First-principles data

At the r2SCAN level, Al₄AsNP₂ (space group R3m) (in the Ga₄NP₂As lattice) shows a mean distance to the nearest neighbour of 2.208 Å and a mean distance from the Al site to its first shell of neighbours of 2.280 Å.
At the PBEsol level, As₂B₂InSb (space group Imm2) (remark: without LO-TO splitting) shows a highest zone-center phonon frequency of 664 cm-1.
At the optB86b-vdW level, In₂Rh₂Sn (space group P3̄m1) (biaxial ε_∥ = -3%, (0001) plane) (remark: doubtful) shows an energy relative to the unstrained cell of 23.57 meV/atom.
According to r2SCAN, HfCoNiSi3 (space group R3m) (at 8 GPa) has a change in volume of -4.213 %.